Formula	Symmetry	System	Theory	Remark	Result
Al1 Li1 Na2 P2	Cmce, no. 64	at 300 K	r²SCAN	-	frequency below which heat is carried (50%) 70 cm-1; frequency below which heat is carried (90%) 201 cm-1
Au1 Cs1 O1	I4/mmm, no. 139	-	r²SCAN+rVV10	without LO-TO splitting	highest zone-center phonon frequency 549 cm-1
F1 Fe1 O4 Se1	C2/c, no. 15	at 600 K	r²SCAN+U	-	cubic forces at classical thermal displacements percent of harmonic 23; four phonon percent of heat carrying phonons scattering 30; tunnelling percent of conductivity 31
Cu1 Ga4 Rh1 Sc2	Amm2, no. 38	-	r²SCAN	-	plasma energy 3.9 eV; root mean square Fermi speed 0.49 ×10⁶ m/s; states of both spins at Fermi level 0.38 per eV per atom; electron phonon coupling lambda 0.35; transport electron phonon coupling 0.38; phonon energy below which half of the transport coupling lies 16 meV